1. spiroffite (Mn2Te3O8): r2SCAN+U G 25 GPa, E-modulus 62 GPa
2. barium zinc oxide (BaZnO2) (P3121): r2SCAN+rVV10 maximum electromechanical coupling coefficient k_t² 3.4 %, maximum longitudinal piezoelectric strain coefficient 11.7 pC/N, maximum longitudinal piezoelectric stress coefficient 0.75 C m⁻², maximum effective transverse piezoelectric coefficient e31,f 1.18 C m⁻², g33,max 90.0 mV m/N, maximum piezoelectric energy-harvesting FOM (e31,f)²/(ε_0ε_r) 12.0 GPa
3. Sr3Al2As4 (C2/c): r2SCANh ε(0) 14.9
4. glaserite-type Rb3NaRu2O8: r2SCAN formation energy per atom -1.48 eV per atom
5. Ni2TiSi (P63/mmc): r2SCAN K0 200 GPa
6. Na2Pt4Sb3 (Cmce), (110) surface plane: r2SCAN work function φ 4.24 eV
7. BaSrZnWO6 (F-43m): r2SCAN net spin moment 0.00 μ_B/atom
8. ErHSe (P-6m2), (10-11) surface plane: r2SCAN+rVV10 (remark: may be polar) specific surface energy 1.81 J m-2
9. Tb4N3 (I4/mmm): r2SCAN volume 17.2 Å³/atom
10. La2Si2O7 (C2/m): r2SCAN theoretical band gap 5.09 eV
11. BaIn2Te2S2 (Cccm): AMSET without the carriers' screening of phonons (r2SCAN's bands fitted to HSE06's, with spin-orbit coupling) Fröhlich scattering fraction for electrons in the impurity-free crystal at 600 K 98 %, AMSET peak σS² along the most favourable axis divided by σS² along the least favourable axis at equal n-type doping and 600 K 24.7, AMSET power factor at 600 K and optimal electron doping along the most favourable axis 12.9 μW/(cm K²), electrical conductivity at an electron concentration of 10¹⁹ cm⁻³ and 600 K (AMSET) 12 S/cm, electron mobility at n = 10¹⁹ cm⁻³ and 600 K (AMSET) 8 cm²/(V s)
12. MnPt3O6 (Cmmm): Boltzmann equation in r2SCAN+U coherence fraction κC/κL at room temperature (r2SCAN+U, BTE) 0.54 %, r2SCAN+U BTE mode-averaged phonon linewidth normalized by frequency at room temperature 0.77 %
13. LiN2 (P63/mmc): r2SCAN+rVV10 calculated density 2.04 g cm⁻³, E_hull (compound itself excluded from the hull) -36 meV atom⁻¹, cohesive energy Ec 4.07 eV per atom, D(EF) 0.28 per eV per atom
14. Li2UCl6 (P-31m): r2SCAN volume 23.6 Å³/atom
15. K2HgSiTe4 (I-42m), temperature: 300, mass of: Si, mass: 73.0: Boltzmann equation in the hybrid HSE06, with Si's mass set to 73 coherence fraction κC/κL at room temperature (HSE06 phonon BTE, one element's mass changed) 18.04 %, 4ph share of the total scattering rate of heat-carrying phonons at room temperature (HSE06 phonon BTE, mass substitution on one element) 21.9 %, MFP above which phonons carry half of the heat at room temperature (HSE06 Boltzmann transport, mass of one element altered) 8.4 nm, a-axis lattice thermal conductivity at room temperature (BTE, HSE06, atomic mass of one element modified) 0.34 W/m·K, lattice thermal conductivity along the b axis at room temperature from the Boltzmann transport equation in HSE06 with the atomic mass of one element changed 0.34 W/m·K, c-axis lattice thermal conductivity κl at room temperature from Boltzmann transport with the HSE06 hybrid functional and a modified mass for one element 0.96 W/m·K
16. BaAlO(BO3) (Cccm): HSE06 lattice thermal conductivity along the a axis at room temperature from the Boltzmann transport equation with HSE06 2.40 W/m·K, lattice thermal conductivity along the b axis at room temperature from the Boltzmann transport equation with HSE06 1.34 W/m·K, κL along c at room temperature (HSE06, phonon BTE) 3.77 W/m·K, MFP below which phonons contribute 50% of κ_lat at room temperature (HSE06, BTE) 13.1 nm, average isotopically pure lattice thermal conductivity at room temperature (BTE, HSE06) 2.52 W/m·K, τ_4ph⁻¹/τ_tot⁻¹ for heat-carrying phonons at room temperature (HSE06, Boltzmann equation) 18.1 %